Pb2Bi2S5, nanosheet, bilayer, parallel stacking, S above subsurface S by rev-vdW-DF2 → ionization energy 6.22 eV